## interstitial H in amorphous In-Ga-Zn oxide (In:Ga:Zn = 1:1:4), 156-atom sample no. 6
r2SCAN + transition-state theory results
remark: a learned potential made the glass; not checked against measurements
ratio of the proton's diffusivity to the deuteron's (at 100 °C): 1.3
ratio of the proton's diffusivity to the deuteron's (at 200 °C): 1.3
ratio of the proton's diffusivity to the deuteron's (at 300 °C): 1.3
ratio of the proton's diffusivity to the deuteron's (at 400 °C): 1.3

## H_i in a-InGaZnO4 (quench rate 3 K/ps), S6 (168-atom structural model)
r2SCAN + transition-state theory results
remark: a learned potential made the glass; not checked against measurements
ratio of the proton's diffusivity to the deuteron's (at 100 °C): 2.6
ratio of the proton's diffusivity to the deuteron's (at 200 °C): 2.0
ratio of the proton's diffusivity to the deuteron's (at 300 °C): 1.7
ratio of the proton's diffusivity to the deuteron's (at 400 °C): 1.6

## interstitial H in amorphous In-Ga-Zn oxide (In:Ga:Zn = 10:1:1), 177-atom sample no. 7
r2SCAN + transition-state theory results
remark: a learned potential made the glass; not checked against measurements
ratio of the proton's diffusivity to the deuteron's (at 100 °C): 4.5
ratio of the proton's diffusivity to the deuteron's (at 200 °C): 3.0
ratio of the proton's diffusivity to the deuteron's (at 300 °C): 2.4
ratio of the proton's diffusivity to the deuteron's (at 400 °C): 2.1

## interstitial H in amorphous In-Ga-Zn oxide (In:Ga:Zn = 1:2:1), 171-atom sample no. 2
r2SCAN + transition-state theory results
remark: a learned potential made the glass; not checked against measurements
ratio of the proton's diffusivity to the deuteron's (at 100 °C): 1.4
ratio of the proton's diffusivity to the deuteron's (at 200 °C): 1.5
ratio of the proton's diffusivity to the deuteron's (at 300 °C): 1.6
ratio of the proton's diffusivity to the deuteron's (at 400 °C): 1.5

## H interstitial in amorphous In-Ga-Zn-O (In:Ga:Zn = 1:1:2), S8 (162-atom structural model)
r2SCAN + transition-state theory results
remark: a learned potential made the glass; not checked against measurements
ratio of the proton's diffusivity to the deuteron's (at 100 °C): 1.5
ratio of the proton's diffusivity to the deuteron's (at 200 °C): 1.4
ratio of the proton's diffusivity to the deuteron's (at 300 °C): 1.3
ratio of the proton's diffusivity to the deuteron's (at 400 °C): 1.3